Relaxed structures from a DFT study of these cases:
- the Σ3 (111)[1-10] symmetric tilt grain boundary in fcc Ag; pulled along its normal at 0 K with the lateral lattice held, 12-site bicrystal 2.9 Å across at its narrowest with boundaries 14 Å apart
- a perfect crystal of fcc Ag; pulled normal to (111) at 0 K with the lateral lattice held and no shear, in its smallest cell

They can include metastable forms, forms that only their symmetry keeps from distorting, and reference structures, such as a clean host or a free molecule. Many lattices were held, and may come from another functional. Learned potentials proposed many of the starting structures, and made any amorphous part.

A periodic cell (12 Ag atoms), relaxed in r2SCAN with the lattice held, which leaves a compressive stress of 1.0 GPa along z:
12
Lattice="2.9033 0 0 1.4516 2.5143 0 0 0 28.463" pbc="T T T"
Ag 2.169 1.255 -0.001
Ag 0.719 0.415 2.372
Ag 3.623 2.089 4.741
Ag 2.176 1.252 7.112
Ag 0.728 0.415 9.484
Ag 3.633 2.093 11.854
Ag 2.181 1.256 14.229
Ag 3.631 2.096 16.604
Ag 0.725 0.42 18.974
Ag 2.174 1.259 21.346
Ag 3.623 2.096 23.718
Ag 0.717 0.418 26.088

A periodic cell (12 Ag atoms), relaxed in r2SCAN with the lattice held, which leaves a tensile stress of 3.4 GPa along z:
12
Lattice="2.9033 0 0 1.4516 2.5143 0 0 0 29.3169" pbc="T T T"
Ag 0.721 0.411 2.439
Ag 3.622 2.088 4.88
Ag 2.172 1.251 7.322
Ag 0.72 0.408 9.765
Ag 3.624 2.085 12.204
Ag 2.173 1.246 14.65
Ag 3.628 2.087 17.094
Ag 0.723 0.409 19.537
Ag 2.176 1.249 21.98
Ag 3.627 2.088 24.425
Ag 0.723 0.411 26.865
Ag 2.174 1.25 29.311

A periodic cell (12 Ag atoms), relaxed in r2SCAN with the lattice held, which leaves a tensile stress of 6.8 GPa along z:
12
Lattice="2.9033 0 0 1.4516 2.5143 0 0 0 30.1707" pbc="T T T"
Ag 2.174 1.257 -0.003
Ag 0.718 0.419 2.513
Ag 3.625 2.094 5.024
Ag 2.174 1.262 7.538
Ag 0.73 0.417 10.053
Ag 3.634 2.096 12.564
Ag 2.182 1.257 15.079
Ag 3.63 2.1 17.594
Ag 0.726 0.426 20.106
Ag 2.178 1.257 22.621
Ag 3.625 2.095 25.138
Ag 0.723 0.419 27.651

A periodic cell (12 Ag atoms), relaxed in r2SCAN with the lattice held, which leaves a tensile stress of 9.4 GPa along z:
12
Lattice="2.9033 0 0 1.4516 2.5143 0 0 0 31.0246" pbc="T T T"
Ag 0.733 0.415 2.584
Ag 3.635 2.089 5.168
Ag 2.179 1.256 7.756
Ag 0.731 0.415 10.344
Ag 3.638 2.101 12.926
Ag 2.18 1.257 15.509
Ag 3.628 2.082 18.095
Ag 0.73 0.418 20.675
Ag 2.184 1.248 23.262
Ag 3.63 2.089 25.848
Ag 0.732 0.414 28.433
Ag 2.176 1.253 31.021

A periodic cell (12 Ag atoms), relaxed in r2SCAN with the lattice held, which leaves a tensile stress of 11.4 GPa along z:
12
Lattice="2.9033 0 0 1.4516 2.5143 0 0 0 31.8785" pbc="T T T"
Ag 0.731 0.416 2.648
Ag 3.637 2.096 5.307
Ag 2.182 1.258 7.962
Ag 0.731 0.423 10.628
Ag 3.636 2.102 13.284
Ag 2.181 1.253 15.944
Ag 3.625 2.087 18.599
Ag 0.734 0.433 21.257
Ag 2.186 1.25 23.909
Ag 3.629 2.095 26.564
Ag 0.739 0.431 29.214
Ag 2.177 1.26 31.868

A periodic cell (12 Ag atoms), relaxed in r2SCAN with the lattice held, which leaves a tensile stress of 12.7 GPa along z:
12
Lattice="2.9033 0 0 1.4516 2.5143 0 0 0 32.7324" pbc="T T T"
Ag 0.748 0.423 2.715
Ag 3.646 2.094 5.445
Ag 2.184 1.246 8.174
Ag 0.721 0.406 10.899
Ag 3.616 2.084 13.628
Ag 2.158 1.244 16.358
Ag 3.609 2.093 19.087
Ag 0.712 0.419 21.813
Ag 2.174 1.257 24.537
Ag 3.627 2.103 27.267
Ag 0.739 0.43 29.995
Ag 2.194 1.266 32.722

A periodic cell (12 Ag atoms), relaxed in r2SCAN with the lattice held, which leaves a tensile stress of 13.1 GPa along z:
12
Lattice="2.9033 0 0 1.4516 2.5143 0 0 0 33.5863" pbc="T T T"
Ag 0.706 0.402 2.791
Ag 3.614 2.089 5.618
Ag 2.172 1.249 8.413
Ag 0.725 0.398 11.188
Ag 3.621 2.093 13.976
Ag 2.175 1.255 16.769
Ag 3.641 2.095 19.571
Ag 0.727 0.426 22.379
Ag 2.192 1.252 25.191
Ag 3.641 2.08 27.971
Ag 0.72 0.418 30.754
Ag 2.169 1.251 33.546

A periodic cell (12 Ag atoms), relaxed in r2SCAN with the lattice held, which leaves a tensile stress of 13.1 GPa along z:
12
Lattice="2.9033 0 0 1.4516 2.5143 0 0 0 34.4402" pbc="T T T"
Ag 0.713 0.43 2.869
Ag 3.637 2.106 5.773
Ag 2.128 1.281 8.638
Ag 0.719 0.435 11.49
Ag 3.66 2.085 14.339
Ag 2.135 1.272 17.181
Ag 3.637 2.092 20.043
Ag 0.707 0.43 22.94
Ag 2.176 1.237 25.832
Ag 3.624 2.064 28.677
Ag 0.719 0.43 31.55
Ag 2.177 1.242 34.394

A periodic cell (12 Ag atoms), relaxed in PBEsol with the lattice held, which leaves a compressive stress of 0.6 GPa along z:
12
Lattice="2.8658 0 0 1.4329 2.4819 0 0 0 28.0959" pbc="T T T"
Ag 0.711 0.405 2.333
Ag 3.576 2.059 4.672
Ag 2.143 1.232 7.013
Ag 0.711 0.405 9.353
Ag 3.578 2.06 11.693
Ag 2.145 1.233 14.036
Ag 3.577 2.059 16.38
Ag 0.711 0.405 18.721
Ag 2.144 1.232 21.061
Ag 3.577 2.059 23.401
Ag 0.711 0.405 25.741
Ag 2.144 1.232 28.085

A periodic cell (12 Ag atoms), relaxed in PBEsol with the lattice held, which leaves a tensile stress of 4.2 GPa along z:
12
Lattice="2.8658 0 0 1.4329 2.4819 0 0 0 28.9387" pbc="T T T"
Ag 0.699 0.405 2.406
Ag 3.564 2.06 4.816
Ag 2.131 1.233 7.228
Ag 0.697 0.407 9.64
Ag 3.563 2.062 12.049
Ag 2.13 1.235 14.462
Ag 3.563 2.062 16.876
Ag 0.697 0.407 19.286
Ag 2.13 1.234 21.697
Ag 3.563 2.061 24.109
Ag 0.697 0.406 26.518
Ag 2.131 1.233 28.932

A periodic cell (12 Ag atoms), relaxed in PBEsol with the lattice held, which leaves a tensile stress of 8.1 GPa along z:
12
Lattice="2.8658 0 0 1.4329 2.4819 0 0 0 29.7816" pbc="T T T"
Ag 0.693 0.406 2.478
Ag 3.56 2.055 4.957
Ag 2.128 1.225 7.442
Ag 0.706 0.402 9.925
Ag 3.558 2.065 12.405
Ag 2.134 1.235 14.888
Ag 3.569 2.055 17.373
Ag 0.695 0.406 19.853
Ag 2.125 1.23 22.336
Ag 3.557 2.058 24.819
Ag 0.7 0.399 27.295
Ag 2.13 1.227 29.777

A periodic cell (12 Ag atoms), relaxed in PBEsol with the lattice held, which leaves a tensile stress of 11.0 GPa along z:
12
Lattice="2.8658 0 0 1.4329 2.4819 0 0 0 30.6245" pbc="T T T"
Ag 0.692 0.402 2.548
Ag 3.558 2.056 5.099
Ag 2.125 1.228 7.65
Ag 0.692 0.401 10.205
Ag 3.557 2.055 12.753
Ag 2.126 1.227 15.308
Ag 3.559 2.053 17.861
Ag 0.692 0.399 20.41
Ag 2.124 1.226 22.965
Ag 3.556 2.053 25.515
Ag 0.692 0.401 28.067
Ag 2.125 1.228 30.619

A periodic cell (12 Ag atoms), relaxed in PBEsol with the lattice held, which leaves a tensile stress of 13.3 GPa along z:
12
Lattice="2.8658 0 0 1.4329 2.4819 0 0 0 31.4674" pbc="T T T"
Ag 0.704 0.401 2.619
Ag 3.557 2.058 5.238
Ag 2.128 1.22 7.856
Ag 0.697 0.394 10.48
Ag 3.558 2.053 13.099
Ag 2.13 1.235 15.722
Ag 3.553 2.049 18.352
Ag 0.689 0.401 20.969
Ag 2.119 1.217 23.59
Ag 3.55 2.049 26.219
Ag 0.697 0.392 28.839
Ag 2.12 1.228 31.462

A periodic cell (12 Ag atoms), relaxed in PBEsol with the lattice held, which leaves a tensile stress of 14.8 GPa along z:
12
Lattice="2.8658 0 0 1.4329 2.4819 0 0 0 32.3103" pbc="T T T"
Ag 0.691 0.392 2.668
Ag 3.555 2.047 5.365
Ag 2.125 1.212 8.054
Ag 0.696 0.39 10.745
Ag 3.562 2.044 13.437
Ag 2.131 1.237 16.132
Ag 3.564 2.052 18.831
Ag 0.689 0.405 21.522
Ag 2.125 1.22 24.215
Ag 3.55 2.048 26.903
Ag 0.691 0.394 29.592
Ag 2.117 1.222 32.287

A periodic cell (12 Ag atoms), relaxed in PBEsol with the lattice held, which leaves a tensile stress of 15.6 GPa along z:
12
Lattice="2.8658 0 0 1.4329 2.4819 0 0 0 33.1531" pbc="T T T"
Ag 0.684 0.393 2.754
Ag 3.548 2.052 5.516
Ag 2.126 1.217 8.27
Ag 0.689 0.392 11.023
Ag 3.553 2.051 13.785
Ag 2.121 1.221 16.554
Ag 3.551 2.05 19.336
Ag 0.687 0.393 22.091
Ag 2.121 1.221 24.851
Ag 3.554 2.049 27.602
Ag 0.691 0.398 30.357
Ag 2.122 1.225 33.136

A periodic cell (12 Ag atoms), relaxed in RPBE with the lattice held, which leaves a compressive stress of 0.9 GPa along z:
12
Lattice="2.9779 0 0 1.4889 2.5789 0 0 0 29.1943" pbc="T T T"
Ag 2.219 1.294 0.004
Ag 0.731 0.434 2.438
Ag 3.711 2.153 4.869
Ag 2.222 1.294 7.301
Ag 0.734 0.434 9.735
Ag 3.712 2.153 12.166
Ag 2.223 1.294 14.6
Ag 3.712 2.153 17.035
Ag 0.734 0.434 19.466
Ag 2.222 1.294 21.899
Ag 3.711 2.153 24.331
Ag 0.732 0.434 26.763

A periodic cell (12 Ag atoms), relaxed in RPBE with the lattice held, which leaves a tensile stress of 2.4 GPa along z:
12
Lattice="2.9779 0 0 1.4889 2.5789 0 0 0 30.0701" pbc="T T T"
Ag 2.226 1.287 0.006
Ag 0.737 0.429 2.514
Ag 3.716 2.147 5.017
Ag 2.227 1.288 7.524
Ag 0.738 0.428 10.029
Ag 3.716 2.148 12.535
Ag 2.226 1.286 15.042
Ag 3.716 2.147 17.549
Ag 0.737 0.427 20.053
Ag 2.226 1.286 22.559
Ag 3.714 2.147 25.065
Ag 0.736 0.428 27.568

A periodic cell (12 Ag atoms), relaxed in RPBE with the lattice held, which leaves a tensile stress of 4.9 GPa along z:
12
Lattice="2.9779 0 0 1.4889 2.5789 0 0 0 30.946" pbc="T T T"
Ag 2.229 1.287 0.003
Ag 0.74 0.431 2.585
Ag 3.718 2.149 5.161
Ag 2.226 1.288 7.739
Ag 0.739 0.431 10.318
Ag 3.72 2.146 12.896
Ag 2.231 1.288 15.475
Ag 3.72 2.148 18.057
Ag 0.742 0.428 20.634
Ag 2.229 1.288 23.213
Ag 3.722 2.148 25.791
Ag 0.74 0.429 28.369

A periodic cell (12 Ag atoms), relaxed in RPBE with the lattice held, which leaves a tensile stress of 6.9 GPa along z:
12
Lattice="2.9779 0 0 1.4889 2.5789 0 0 0 31.8218" pbc="T T T"
Ag 2.221 1.281 0.002
Ag 0.731 0.428 2.656
Ag 3.709 2.148 5.305
Ag 2.22 1.285 7.96
Ag 0.734 0.419 10.615
Ag 3.706 2.143 13.265
Ag 2.226 1.297 15.921
Ag 3.713 2.143 18.574
Ag 0.733 0.427 21.225
Ag 2.223 1.288 23.873
Ag 3.71 2.145 26.522
Ag 0.73 0.426 29.171

A periodic cell (12 Ag atoms), relaxed in RPBE with the lattice held, which leaves a tensile stress of 8.4 GPa along z:
12
Lattice="2.9779 0 0 1.4889 2.5789 0 0 0 32.6976" pbc="T T T"
Ag 2.221 1.296 0.004
Ag 0.729 0.43 2.733
Ag 3.705 2.158 5.457
Ag 2.217 1.297 8.18
Ag 0.727 0.437 10.901
Ag 3.705 2.154 13.624
Ag 2.216 1.296 16.352
Ag 3.707 2.157 19.08
Ag 0.73 0.434 21.801
Ag 2.22 1.297 24.525
Ag 3.71 2.151 27.249
Ag 0.724 0.432 29.973

A periodic cell (12 Ag atoms), relaxed in RPBE with the lattice held, which leaves a tensile stress of 9.2 GPa along z:
12
Lattice="2.9779 0 0 1.4889 2.5789 0 0 0 33.5735" pbc="T T T"
Ag 2.204 1.295 0.002
Ag 0.711 0.434 2.813
Ag 3.688 2.15 5.608
Ag 2.202 1.295 8.417
Ag 0.72 0.43 11.206
Ag 3.697 2.151 13.994
Ag 2.21 1.292 16.783
Ag 3.699 2.152 19.589
Ag 0.724 0.431 22.389
Ag 2.214 1.291 25.186
Ag 3.699 2.151 27.975
Ag 0.723 0.433 30.774

A periodic cell (12 Ag atoms), relaxed in RPBE with the lattice held, which leaves a tensile stress of 9.3 GPa along z:
12
Lattice="2.9779 0 0 1.4889 2.5789 0 0 0 34.4493" pbc="T T T"
Ag 2.225 1.275 0.015
Ag 0.694 0.42 2.877
Ag 3.711 2.166 5.748
Ag 2.18 1.291 8.642
Ag 0.744 0.449 11.501
Ag 3.701 2.207 14.341
Ag 2.218 1.313 17.244
Ag 3.741 2.133 20.096
Ag 0.717 0.424 22.949
Ag 2.216 1.325 25.871
Ag 3.71 2.16 28.718
Ag 0.724 0.439 31.552

A periodic cell (12 Ag atoms), relaxed in RPBE with the lattice held, which leaves a tensile stress of 9.3 GPa along z:
12
Lattice="2.9779 0 0 1.4889 2.5789 0 0 0 35.3251" pbc="T T T"
Ag 2.191 1.281 0.014
Ag 0.722 0.454 2.955
Ag 3.764 2.141 5.873
Ag 2.134 1.273 8.834
Ag 0.755 0.475 11.79
Ag 3.673 2.197 14.696
Ag 2.217 1.314 17.707
Ag 3.749 2.168 20.609
Ag 0.71 0.484 23.529
Ag 2.219 1.367 26.502
Ag 3.68 2.129 29.439
Ag 0.712 0.445 32.358

A periodic cell (12 Ag atoms), relaxed in RPBE with the lattice held, which leaves a tensile stress of 9.3 GPa along z:
12
Lattice="2.9779 0 0 1.4889 2.5789 0 0 0 34.8872" pbc="T T T"
Ag 2.226 1.271 0.046
Ag 0.732 0.447 2.922
Ag 3.694 2.127 5.8
Ag 2.204 1.307 8.734
Ag 0.773 0.445 11.664
Ag 3.69 2.201 14.526
Ag 2.244 1.337 17.455
Ag 3.734 2.119 20.365
Ag 0.733 0.42 23.259
Ag 2.227 1.307 26.221
Ag 3.693 2.155 29.098
Ag 0.723 0.45 31.97

A periodic cell (12 Ag atoms), relaxed in RPBE with the lattice held, which leaves a tensile stress of 9.3 GPa along z:
12
Lattice="2.9779 0 0 1.4889 2.5789 0 0 0 34.6683" pbc="T T T"
Ag 2.222 1.307 0.017
Ag 0.732 0.45 2.937
Ag 3.709 2.166 5.813
Ag 2.222 1.314 8.657
Ag 0.729 0.452 11.566
Ag 3.712 2.165 14.423
Ag 2.222 1.309 17.343
Ag 3.706 2.174 20.218
Ag 0.736 0.442 23.072
Ag 2.226 1.307 26.032
Ag 3.71 2.175 28.894
Ag 0.733 0.455 31.761

A periodic cell (1 Ag atom), relaxed in r2SCAN with the lattice held, which leaves a compressive stress of 0.1 GPa along z:
1
Lattice="-2.9033 0 0 1.4516 0.8381 -2.3705 1.4516 -2.5143 0" pbc="T T T"
Ag 0 0 0

A periodic cell (1 Ag atom), relaxed in r2SCAN with the lattice held, which leaves a tensile stress of 4.1 GPa along z:
1
Lattice="-2.9033 0 0 1.4516 0.8381 -2.4416 1.4516 -2.5143 0" pbc="T T T"
Ag 0 0 0

A periodic cell (1 Ag atom), relaxed in r2SCAN with the lattice held, which leaves a tensile stress of 7.3 GPa along z:
1
Lattice="-2.9033 0 0 1.4516 0.8381 -2.5128 1.4516 -2.5143 0" pbc="T T T"
Ag 0 0 0

A periodic cell (1 Ag atom), relaxed in r2SCAN with the lattice held, which leaves a tensile stress of 9.8 GPa along z:
1
Lattice="-2.9033 0 0 1.4516 0.8381 -2.5839 1.4516 -2.5143 0" pbc="T T T"
Ag 0 0 0

A periodic cell (1 Ag atom), relaxed in r2SCAN with the lattice held, which leaves a tensile stress of 11.4 GPa along z:
1
Lattice="-2.9033 0 0 1.4516 0.8381 -2.655 1.4516 -2.5143 0" pbc="T T T"
Ag 0 0 0

A periodic cell (1 Ag atom), relaxed in r2SCAN with the lattice held, which leaves a tensile stress of 12.4 GPa along z:
1
Lattice="-2.9033 0 0 1.4516 0.8381 -2.7261 1.4516 -2.5143 0" pbc="T T T"
Ag 0 0 0

A periodic cell (1 Ag atom), relaxed in r2SCAN with the lattice held, which leaves a tensile stress of 12.9 GPa along z:
1
Lattice="-2.9033 0 0 1.4516 0.8381 -2.7972 1.4516 -2.5143 0" pbc="T T T"
Ag 0 0 0

A periodic cell (1 Ag atom), relaxed in r2SCAN with the lattice held, which leaves a tensile stress of 12.8 GPa along z:
1
Lattice="-2.9033 0 0 1.4516 0.8381 -2.9395 1.4516 -2.5143 0" pbc="T T T"
Ag 0 0 0

A periodic cell (1 Ag atom), relaxed in r2SCAN with the lattice held, which leaves a tensile stress of 12.1 GPa along z:
1
Lattice="-2.9033 0 0 1.4516 0.8381 -3.0106 1.4516 -2.5143 0" pbc="T T T"
Ag 0 0 0

A periodic cell (1 Ag atom), relaxed in r2SCAN with the lattice held, which leaves a tensile stress of 11.0 GPa along z:
1
Lattice="-2.9033 0 0 1.4516 0.8381 -3.0817 1.4516 -2.5143 0" pbc="T T T"
Ag 0 0 0

A periodic cell (1 Ag atom), relaxed in r2SCAN with the lattice held, which leaves a tensile stress of 13.0 GPa along z:
1
Lattice="-2.9033 0 0 1.4516 0.8381 -2.8861 1.4516 -2.5143 0" pbc="T T T"
Ag 0 0 0

A periodic cell (1 Ag atom), relaxed in PBEsol with the lattice held, which leaves a compressive stress of 0.0 GPa along z:
1
Lattice="-2.8658 0 0 1.4329 0.8273 -2.34 1.4329 -2.4819 0" pbc="T T T"
Ag 0 0 0

A periodic cell (1 Ag atom), relaxed in PBEsol with the lattice held, which leaves a tensile stress of 4.8 GPa along z:
1
Lattice="-2.8658 0 0 1.4329 0.8273 -2.4102 1.4329 -2.4819 0" pbc="T T T"
Ag 0 0 0

A periodic cell (1 Ag atom), relaxed in PBEsol with the lattice held, which leaves a tensile stress of 8.6 GPa along z:
1
Lattice="-2.8658 0 0 1.4329 0.8273 -2.4803 1.4329 -2.4819 0" pbc="T T T"
Ag 0 0 0

A periodic cell (1 Ag atom), relaxed in PBEsol with the lattice held, which leaves a tensile stress of 11.4 GPa along z:
1
Lattice="-2.8658 0 0 1.4329 0.8273 -2.5505 1.4329 -2.4819 0" pbc="T T T"
Ag 0 0 0

A periodic cell (1 Ag atom), relaxed in PBEsol with the lattice held, which leaves a tensile stress of 13.4 GPa along z:
1
Lattice="-2.8658 0 0 1.4329 0.8273 -2.6207 1.4329 -2.4819 0" pbc="T T T"
Ag 0 0 0

A periodic cell (1 Ag atom), relaxed in PBEsol with the lattice held, which leaves a tensile stress of 14.6 GPa along z:
1
Lattice="-2.8658 0 0 1.4329 0.8273 -2.6909 1.4329 -2.4819 0" pbc="T T T"
Ag 0 0 0

A periodic cell (1 Ag atom), relaxed in PBEsol with the lattice held, which leaves a tensile stress of 15.2 GPa along z:
1
Lattice="-2.8658 0 0 1.4329 0.8273 -2.7611 1.4329 -2.4819 0" pbc="T T T"
Ag 0 0 0

A periodic cell (1 Ag atom), relaxed in PBEsol with the lattice held, which leaves a tensile stress of 15.4 GPa along z:
1
Lattice="-2.8658 0 0 1.4329 0.8273 -2.8313 1.4329 -2.4819 0" pbc="T T T"
Ag 0 0 0

A periodic cell (1 Ag atom), relaxed in PBEsol with the lattice held, which leaves a tensile stress of 15.2 GPa along z:
1
Lattice="-2.8658 0 0 1.4329 0.8273 -2.9015 1.4329 -2.4819 0" pbc="T T T"
Ag 0 0 0

A periodic cell (1 Ag atom), relaxed in PBEsol with the lattice held, which leaves a tensile stress of 14.6 GPa along z:
1
Lattice="-2.8658 0 0 1.4329 0.8273 -2.9717 1.4329 -2.4819 0" pbc="T T T"
Ag 0 0 0

A periodic cell (1 Ag atom), relaxed in PBEsol with the lattice held, which leaves a tensile stress of 13.4 GPa along z:
1
Lattice="-2.8658 0 0 1.4329 0.8273 -3.0419 1.4329 -2.4819 0" pbc="T T T"
Ag 0 0 0

A periodic cell (1 Ag atom), relaxed in PBEsol with the lattice held, which leaves a tensile stress of 15.3 GPa along z:
1
Lattice="-2.8658 0 0 1.4329 0.8273 -2.8489 1.4329 -2.4819 0" pbc="T T T"
Ag 0 0 0

A periodic cell (1 Ag atom), relaxed in RPBE with the lattice held, which leaves a compressive stress of 0.1 GPa along z:
1
Lattice="-2.9779 0 0 1.4889 0.8596 -2.4314 1.4889 -2.5789 0" pbc="T T T"
Ag 0 0 0

A periodic cell (1 Ag atom), relaxed in RPBE with the lattice held, which leaves a tensile stress of 3.0 GPa along z:
1
Lattice="-2.9779 0 0 1.4889 0.8596 -2.5044 1.4889 -2.5789 0" pbc="T T T"
Ag 0 0 0

A periodic cell (1 Ag atom), relaxed in RPBE with the lattice held, which leaves a tensile stress of 5.4 GPa along z:
1
Lattice="-2.9779 0 0 1.4889 0.8596 -2.5773 1.4889 -2.5789 0" pbc="T T T"
Ag 0 0 0

A periodic cell (1 Ag atom), relaxed in RPBE with the lattice held, which leaves a tensile stress of 7.1 GPa along z:
1
Lattice="-2.9779 0 0 1.4889 0.8596 -2.6503 1.4889 -2.5789 0" pbc="T T T"
Ag 0 0 0

A periodic cell (1 Ag atom), relaxed in RPBE with the lattice held, which leaves a tensile stress of 8.3 GPa along z:
1
Lattice="-2.9779 0 0 1.4889 0.8596 -2.7232 1.4889 -2.5789 0" pbc="T T T"
Ag 0 0 0

A periodic cell (1 Ag atom), relaxed in RPBE with the lattice held, which leaves a tensile stress of 9.0 GPa along z:
1
Lattice="-2.9779 0 0 1.4889 0.8596 -2.7962 1.4889 -2.5789 0" pbc="T T T"
Ag 0 0 0

A periodic cell (1 Ag atom), relaxed in RPBE with the lattice held, which leaves a tensile stress of 9.3 GPa along z:
1
Lattice="-2.9779 0 0 1.4889 0.8596 -2.8691 1.4889 -2.5789 0" pbc="T T T"
Ag 0 0 0

A periodic cell (1 Ag atom), relaxed in RPBE with the lattice held, which leaves a tensile stress of 9.2 GPa along z:
1
Lattice="-2.9779 0 0 1.4889 0.8596 -2.942 1.4889 -2.5789 0" pbc="T T T"
Ag 0 0 0

A periodic cell (1 Ag atom), relaxed in RPBE with the lattice held, which leaves a tensile stress of 8.9 GPa along z:
1
Lattice="-2.9779 0 0 1.4889 0.8596 -3.015 1.4889 -2.5789 0" pbc="T T T"
Ag 0 0 0

A periodic cell (1 Ag atom), relaxed in RPBE with the lattice held, which leaves a tensile stress of 8.0 GPa along z:
1
Lattice="-2.9779 0 0 1.4889 0.8596 -3.0879 1.4889 -2.5789 0" pbc="T T T"
Ag 0 0 0

A periodic cell (1 Ag atom), relaxed in RPBE with the lattice held, which leaves a tensile stress of 9.3 GPa along z:
1
Lattice="-2.9779 0 0 1.4889 0.8596 -2.9238 1.4889 -2.5789 0" pbc="T T T"
Ag 0 0 0
